Simulation summary

Calculations on a neutral Cd vacancy (next to 3 Se and 1 Te) in Cd2SeTe (P3m1) (36-atom cell, from the pure elements) with PET-MAD-S 1.6 (machine-learned potential) yield an E_f of 2.77 eV.
Calculations on V_{Ga}^0 in Ga2 In1 N3 (I-4m2) (30-atom cell, from the pure elements) with PBEsol yield an E_f of 7.45 eV.
Calculations on H_{i}^0 in willemite-II Si3N4 (28-atom cell, from the pure elements) with PBEsol yield an E_f of 2.94 eV.
With SevenNet-0 (machine-learned potential), we obtain for Sn_{Si}^0 in Pb1 Pt10 Si2 Sn1 (Pmmm) (28-atom cell, from the pure elements) an E_f of 1.92 eV.
Calculations on In_{Sc}^0 in ordered Sc0.5In0.5N (R-3m) (under +1.6% of biaxial strain in the (0001) plane ({111} on the underlying cubic axes), 28-atom cell, from the pure elements) with LDA (remark: doubtful: it includes the strain energy of another functional's geometry) yield an E_f of 4.79 eV.
Calculations on V_{Al}^0 (site 2 of 7) in Al13 Os4 (P-1) (34-atom cell, Os-rich) with PBE yield an E_f of 0.21 eV.
Calculations on V_{Cu}^0 (site 1 of 6) in Cu6 S5 Se1 (P3m1) (36-atom cell, from the pure elements) with PBEsol yield an E_f of 0.85 eV.
Calculations on V_{O}^0 in O1 Zr3 (R-3c) (32-atom cell, O-rich) with PBE yield an E_f of 5.59 eV.
With LDA, we obtain for V_{Se}^0 in jacutingaite (Pt2HgSe3) (36-atom cell, from the pure elements) an E_f of 2.86 eV.
With PBEsol, we obtain for Si_{Ge}^0 (site 1 of 5) in ordered Si0.5Ge2.5N4 (Cc) (28-atom cell, from the pure elements) an E_f of -2.31 eV.
Calculations on As_{Nb}^0 (site 5 of 5) in As1 Nb5 P5 Ta1 (Cm) (36-atom cell, from the pure elements) with PBEsol (remark: doubtful) yield an E_f of 4.38 eV.
With SevenNet-0+D3(BJ) (machine-learned potential), we obtain for V_{Cd}^0 in spinel CdAl2O4 (28-atom cell, from the pure elements) an E_f of 4.89 eV.
Calculations on S_{Se}^0 (next to 2 Ge and 1 Sn) in Ge1 S1 Se1 Sn1 (Pm) (32-atom cell, from the pure elements) with PBEsol (remark: doubtful: it includes the strain energy of another functional's geometry) yield an E_f of -0.06 eV.
With BLYP+D3, we obtain for a neutral Al vacancy (site 1 of 3) in Zn2InAl3O8 (P1) (28-atom cell, from the pure elements) (remark: doubtful: it includes the strain energy of another functional's geometry) an E_f of 11.98 eV.
Calculations on S_{i}^0 in S1 Si1 Zr1 (P4/nmm) (under -2.4% of biaxial strain in the (001) plane, 24-atom cell, from the pure elements) with LAK (remark: doubtful: it includes the strain energy of another functional's geometry) yield an E_f of 6.82 eV.
With LDA, we obtain for V_{N}^0 (next to 5 Nb and 1 Ta) in ordered Ta0.25Nb0.75N (Pmm2) (32-atom cell, from the pure elements) (remark: doubtful: it includes the strain energy of another functional's geometry) an E_f of 4.04 eV.